Computed values

PBEsol gives Ba2Pt2Pd2P3 in I-4m2, #119 a V/N of 19.7 Å^3/atom.
mBEEF predicts that La2Pt4GaAl3 in P-4m2 has a V/N of 19.1 Å^3/atom.